Computed values

- hexagonal La2O3 in P-3m1, trigonal, pair made of a Sr-on-La substitution and an Al-on-La substitution, charge 0, spin 1/2, about C1 symmetry, nucleus: Sr with 6 O at 2.39 to 2.81 Å, part of the defect, 5.46 Å from the atom with the most spin: r²SCAN on HSE06 geometries (remark: a lower, rearranged state exists; the isotropic part lacks core polarization) strontium-87 Fermi-contact hyperfine coupling 0.42 MHz, axial part (A∥ − A_iso)/2 of the ⁸⁷Sr hyperfine interaction -0.07 MHz
- ordered Hf0.5Zr0.5O2 in Pc, monoclinic, pair made of a Ta-on-Hf substitution and a Sr-on-Hf substitution, polar orthorhombic phase, Hf and Zr in alternate (001) planes, charge -2, spin 1/2, about C1 symmetry, nucleus: Sr with 8 O at 2.26 to 3.08 Å, part of the defect, 3.52 Å from the atom with the most spin: PBEsol on HSE06 geometries (remark: the isotropic part lacks core polarization) strontium-87 Fermi-contact hyperfine coupling 0.19 MHz, axial part (A∥ − A_iso)/2 of the ⁸⁷Sr hyperfine interaction -0.04 MHz